| Formula | System | Functional | Remark | +3/+2 trap level above the valence band edge of amorphous In2O3 [eV] |
|---|---|---|---|---|
| near-interface Hf_In plus H in an a-HfO2/a-In2O3 stack | at a depth of 3.0 Å in amorphous In2O3 from interface 1 | DFT-HSE06 | one site in one model; a metastable level; the glass itself may hold the carrier; this method missed its lab check | 0.09 |